formula & system & theory & remark & result \\
\hline
SiO$_{2}$ glass of ordinary density modelled by the bond-switching method & one CO2 molecule, one amorphous cell, at its Si8O8 ring bottleneck, nearest atom 2.11 Å from the center in the gas-free matrix, minimum penetrant–matrix distance C–O 2.44 Å & r²SCAN on r²SCAN+rVV10 geometries & not checked against measurements; the glass is a bond-switching model & permeation energy barrier ΔE$_{perm}$ (top of the easiest pathway through the glass, with the free gas as zero) 1.08 eV; migration barrier from the lowest-energy site to the highest saddle point on the most favorable path through the glass 1.25 eV \\
FSG dielectric (SiOF) with [F] = 7 at.% (Si$_{36}$F$_{8}$O$_{68}$) & one He atom, one amorphous cell, at its Si11O11 ring bottleneck, nearest atom 2.21 Å from the center in the gas-free matrix, minimum penetrant–matrix distance He–O 2.42 Å & r²SCAN on r²SCAN+rVV10 geometries & not checked against measurements; the glass is a bond-switching model & permeation energy barrier ΔE$_{perm}$ (top of the easiest pathway through the glass, with the free gas as zero) 0.19 eV; migration barrier from the lowest-energy site to the highest saddle point on the most favorable path through the glass 0.20 eV \\
silicon oxycarbide (amorphous, 9 at% C, 0 at% H, model formula Si$_{42}$C$_{10}$O$_{64}$) & one Kr atom, closest guest–host pair Kr···O at 2.90 Å, in one cell's bottleneck, bounded by a ring of 12 Si, 1 C and 11 O and centred 2.78 Å from the nearest atom of the glass without the guest & rev-vdW-DF2 on r²SCAN+rVV10 geometries & not checked against measurements; the glass is a bond-switching model & permeation energy barrier ΔE$_{perm}$ (top of the easiest pathway through the glass, with the free gas as zero) 0.16 eV; migration barrier from the lowest-energy site to the highest saddle point on the most favorable path through the glass 0.48 eV \\
Si$_{27}$C$_{18}$O$_{45}$H$_{54}$ model of porous organosilicate glass (SiCOH) with two methyls for every three silicon atoms & one Xe atom, at the bottleneck of one simulation cell, centered 2.98 Å from the nearest atom of the unperturbed glass, shortest guest–host contact Xe···H 3.35 Å & r²SCAN on r²SCAN+rVV10 geometries & not checked against measurements; the glass is a bond-switching model & permeation energy barrier ΔE$_{perm}$ (top of the easiest pathway through the glass, with the free gas as zero) -0.02 eV; migration barrier from the lowest-energy site to the highest saddle point on the most favorable path through the glass 0.05 eV \\
SiOCN (amorphous, 11 at% H, model formula Si$_{40}$O$_{40}$N$_{18}$C$_{10}$H$_{14}$) & one H2O molecule, closest guest–host pair H···O at 1.40 Å, in one cell's bottleneck, bounded by a ring of 7 Si, 2 N and 5 O and centred 1.33 Å from the nearest atom of the glass without the guest & PBE0-D3(BJ) on r²SCAN+rVV10 geometries & not checked against measurements; the glass is a bond-switching model; for the intact gas, which may also react with the glass & permeation energy barrier ΔE$_{perm}$ (top of the easiest pathway through the glass, with the free gas as zero) 0.73 eV; migration barrier from the lowest-energy site to the highest saddle point on the most favorable path through the glass 1.34 eV \\
a-SiCN:H with 21 at.% H (modeled as Si$_{46}$N$_{32}$C$_{26}$H$_{28}$) & one Ne atom, bottleneck in one cell, ring of 6 Si + 3 C + 3 N, center 0.69 Å from the closest atom of the pristine glass, closest contact d(Ne–H) = 2.15 Å & r²SCAN on r²SCAN+rVV10 geometries & not checked against measurements; the glass is a bond-switching model; bonds of the glass change & permeation energy barrier ΔE$_{perm}$ (top of the easiest pathway through the glass, with the free gas as zero) 1.80 eV \\
PSG with a 1:8 P:Si atomic ratio (modeled as Si$_{32}$P$_{4}$O$_{74}$) & one CO2 molecule, at the bottleneck of one simulation cell, centered 2.02 Å from the nearest atom of the unperturbed glass, shortest guest–host contact C···O 2.46 Å & r²SCAN on r²SCAN+rVV10 geometries & not checked against measurements; the glass is a bond-switching model; bonds of the glass change; what the saddle joins is unconfirmed; the barrier is only a lower bound for its path & permeation energy barrier ΔE$_{perm}$ (top of the easiest pathway through the glass, with the free gas as zero) 1.30 eV; migration barrier from the lowest-energy site to the highest saddle point on the most favorable path through the glass 1.51 eV \\
hydrogenated amorphous silicon carbonitride (SiCN:H) with 39% H (modelled as Si36N22C28H54) & one He atom, at one cell's bottleneck, centred 1.96 Å from the nearest atom of the undisturbed glass, closest contact He to H 2.09 Å & r²SCAN+rVV10 & not checked against measurements; the glass is a bond-switching model & permeation energy barrier ΔE$_{perm}$ (top of the easiest pathway through the glass, with the free gas as zero) 0.09 eV; migration barrier from the lowest-energy site to the highest saddle point on the most favorable path through the glass 0.11 eV; zero-point energy correction to the permeation barrier 0.03 eV \\
glassy Si$_{2}$N$_{2}$O & one N2 molecule, passing through one cell's bottleneck, a ring of 5 Si, 4 N and 1 O, centre 1.87 Å from the closest atom of the undisturbed matrix, closest approach of guest N to host O 2.18 Å & r²SCAN on r²SCAN+rVV10 geometries & not checked against measurements; a learned potential made the glass; for the intact gas, which may also react with the glass & permeation energy barrier ΔE$_{perm}$ (top of the easiest pathway through the glass, with the free gas as zero) 5.12 eV; migration barrier from the lowest-energy site to the highest saddle point on the most favorable path through the glass 4.60 eV \\
hydrogenated amorphous silicon nitride (SiN:H) with 20% H (modelled as Si44N62H26) & one Ne atom, at one cell's bottleneck, in a ring of 6 Si and 6 N atoms, centred 1.18 Å from the nearest atom of the undisturbed glass, closest contact Ne to H 1.85 Å & r²SCAN+rVV10 & not checked against measurements; the glass is a bond-switching model & permeation energy barrier ΔE$_{perm}$ (top of the easiest pathway through the glass, with the free gas as zero) 1.86 eV; migration barrier from the lowest-energy site to the highest saddle point on the most favorable path through the glass 2.02 eV; zero-point energy correction to the permeation barrier 0.04 eV \\
OSG (SiCOH) with one methyl group per Si atom (modeled as Si$_{22}$C$_{22}$O$_{33}$H$_{66}$) & one He atom, at the bottleneck of one simulation cell, centered 1.49 Å from the nearest atom of the unperturbed glass, shortest guest–host contact He···H 2.26 Å & r²SCAN on r²SCAN+rVV10 geometries & not checked against measurements; the glass is a bond-switching model & permeation energy barrier ΔE$_{perm}$ (top of the easiest pathway through the glass, with the free gas as zero) 0.23 eV; migration barrier from the lowest-energy site to the highest saddle point on the most favorable path through the glass 0.23 eV \\
hydrogenated amorphous carbon (a-C:H) with 36% H (modelled as C96H54) & one Ne atom, at one cell's bottleneck, in a ring of 27 C atoms, centred 1.46 Å from the nearest atom of the undisturbed glass, closest contact Ne to H 1.97 Å & r²SCAN+rVV10 & not checked against measurements; the glass is a bond-switching model & permeation energy barrier ΔE$_{perm}$ (top of the easiest pathway through the glass, with the free gas as zero) 0.77 eV; migration barrier from the lowest-energy site to the highest saddle point on the most favorable path through the glass 0.85 eV; zero-point energy correction to the permeation barrier 0.03 eV \\
amorphous hydrogenated silicon with 10 at.% hydrogen content (simulated as H$_{12}$Si$_{108}$) & one H2 molecule, at the bottleneck of one cell, 15-membered Si ring, centered 1.4 Å from the nearest atom of the unperturbed glass, shortest contact H–H 1.62 Å & rev-vdW-DF2 on r²SCAN+rVV10 geometries & not checked against measurements; a learned potential made the glass; for the intact gas, which may also react with the glass & permeation energy barrier ΔE$_{perm}$ (top of the easiest pathway through the glass, with the free gas as zero) 0.84 eV; migration barrier from the lowest-energy site to the highest saddle point on the most favorable path through the glass 0.85 eV \\
amorphous sp² network of BN & one Xe atom, diffusion bottleneck in one simulation cell, ring of 9 B + 9 N, center 1.52 Å from the nearest unperturbed host atom, closest contact d(Xe–B) = 2.63 Å & r²SCAN on r²SCAN+rVV10 geometries & not checked against measurements; the glass is a bond-switching model; bonds of the glass change & permeation energy barrier ΔE$_{perm}$ (top of the easiest pathway through the glass, with the free gas as zero) 5.23 eV; migration barrier from the lowest-energy site to the highest saddle point on the most favorable path through the glass 4.89 eV \\
glassy Al$_{2}$SiO$_{5}$ & one He atom, closest guest–host pair He···O at 2.15 Å, in one cell's bottleneck, bounded by a ring of 3 Al, 3 Si and 6 O and centred 1.84 Å from the nearest atom of the glass without the guest & r²SCAN+rVV10 & not checked against measurements; a learned potential made the glass & permeation energy barrier ΔE$_{perm}$ (top of the easiest pathway through the glass, with the free gas as zero) 0.84 eV; migration barrier from the lowest-energy site to the highest saddle point on the most favorable path through the glass 0.88 eV; zero-point energy correction to the permeation barrier 0.07 eV \\
organosilicate glass (SiCOH) with CH2 as a quarter of its bridges (modelled as Si32C16O48H32) & one triplet O2 molecule, at one cell's bottleneck, in a ring of 8 Si, 2 C and 6 O atoms, centred 1.67 Å from the nearest atom of the undisturbed glass, closest contact O to H 2.32 Å & rev-vdW-DF2 on r²SCAN+rVV10 geometries & not checked against measurements; the glass is a bond-switching model; the search can miss sites where the gas takes an electron or reacts & permeation energy barrier ΔE$_{perm}$ (top of the easiest pathway through the glass, with the free gas as zero) 0.55 eV; migration barrier from the lowest-energy site to the highest saddle point on the most favorable path through the glass 0.81 eV \\
Si$_{30}$C$_{10}$O$_{55}$H$_{30}$ supercell representing OSG (SiCOH) with 1 terminal methyl per 3 Si & one H2 molecule, at the bottleneck of one simulation cell, in a ring of 11 Si and 11 O, centered 1.76 Å from the nearest atom of the unperturbed glass, shortest contact H–H 2.01 Å & r²SCAN on r²SCAN+rVV10 geometries & not checked against measurements; the glass is a bond-switching model & permeation energy barrier ΔE$_{perm}$ (top of the easiest pathway through the glass, with the free gas as zero) 0.40 eV; migration barrier from the lowest-energy site to the highest saddle point on the most favorable path through the glass 0.43 eV \\
glassy Nb$_{2}$O$_{5}$ & one He atom, one amorphous cell, at its Nb6O6 ring bottleneck, nearest atom 1.99 Å from the center in the gas-free matrix, minimum penetrant–matrix distance He–O 2.20 Å & PBE0-D3(BJ) on r²SCAN+rVV10 geometries & not checked against measurements; a learned potential made the glass & permeation energy barrier ΔE$_{perm}$ (top of the easiest pathway through the glass, with the free gas as zero) 0.57 eV; migration barrier from the lowest-energy site to the highest saddle point on the most favorable path through the glass 0.56 eV \\
glassy ZrO$_{2}$ & one N2 molecule, one amorphous cell, at its Zr5O5 ring bottleneck, nearest atom 1.2 Å from the center in the gas-free matrix, minimum penetrant–matrix distance N–O 2.25 Å & rev-vdW-DF2 on r²SCAN+rVV10 geometries & not checked against measurements; a learned potential made the glass; bonds of the glass change; for the intact gas, which may also react with the glass; a lower path may be missing & permeation energy barrier ΔE$_{perm}$ (top of the easiest pathway through the glass, with the free gas as zero) 4.71 eV; migration barrier from the lowest-energy site to the highest saddle point on the most favorable path through the glass 3.54 eV \\
amorphous Al2O3 & one He atom, at one cell's bottleneck, in a ring of 4 Al and 4 O atoms, centred 1.91 Å from the nearest atom of the undisturbed glass, closest contact He to O 2.05 Å & r²SCAN on r²SCAN+rVV10 geometries & not checked against measurements; a learned potential made the glass & permeation energy barrier ΔE$_{perm}$ (top of the easiest pathway through the glass, with the free gas as zero) 1.60 eV; migration barrier from the lowest-energy site to the highest saddle point on the most favorable path through the glass 1.39 eV \\
glassy Si$_{4}$O$_{5}$N$_{2}$ & one Kr atom, closest guest–host pair Kr···O at 2.57 Å, in one cell's bottleneck, bounded by a ring of 8 Si, 3 N and 5 O and centred 1.86 Å from the nearest atom of the glass without the guest & r²SCAN+rVV10 & not checked against measurements; a learned potential made the glass & permeation energy barrier ΔE$_{perm}$ (top of the easiest pathway through the glass, with the free gas as zero) 1.89 eV; migration barrier from the lowest-energy site to the highest saddle point on the most favorable path through the glass 1.86 eV; zero-point energy correction to the permeation barrier 0.02 eV \\
hydrogenated amorphous SiC with 42 atomic percent hydrogen (simulated as Si$_{40}$C$_{44}$H$_{60}$) & one triplet O2 molecule, in a ring of 9 Si and 9 C atoms at the bottleneck of a single cell, with a closest contact of 1.79 Å (O–H), centered 1.55 Å from the nearest atom in the unperturbed amorphous structure & rev-vdW-DF2 on r²SCAN+rVV10 geometries & not checked against measurements; the glass is a bond-switching model; the search can miss sites where the gas takes an electron or reacts & permeation energy barrier ΔE$_{perm}$ (top of the easiest pathway through the glass, with the free gas as zero) 1.54 eV; migration barrier from the lowest-energy site to the highest saddle point on the most favorable path through the glass 1.87 eV \\
amorphous HfO2 & one H2 molecule, at one cell's bottleneck, in a ring of 5 Hf and 5 O atoms, centred 0.88 Å from the nearest atom of the undisturbed glass, closest contact H to O 1.74 Å & r²SCAN on r²SCAN+rVV10 geometries & not checked against measurements; a learned potential made the glass; bonds of the glass change; for the intact gas, which may also react with the glass & permeation energy barrier ΔE$_{perm}$ (top of the easiest pathway through the glass, with the free gas as zero) 1.37 eV; migration barrier from the lowest-energy site to the highest saddle point on the most favorable path through the glass 1.04 eV \\
BPSG (Si$_{28}$B$_{6}$P$_{4}$O$_{75}$ model, Si:B:P = 14:3:2) & one N2 molecule, at the bottleneck of one simulation cell, in a ring of 4 Si, 1 B, 2 P and 7 O atoms, centered 1.9 Å from the nearest atom of the unperturbed glass, shortest contact N–O 2.45 Å & PBE0-D3(BJ) on r²SCAN+rVV10 geometries & not checked against measurements; the glass is a bond-switching model & permeation energy barrier ΔE$_{perm}$ (top of the easiest pathway through the glass, with the free gas as zero) 1.55 eV; migration barrier from the lowest-energy site to the highest saddle point on the most favorable path through the glass 1.82 eV \\